First-principles data

AFQMC on cohesion (against r²SCAN) predicts that SrCaAl2Si2N6 (P1) has an AFQMC correction to E_coh of 0.00 eV per atom.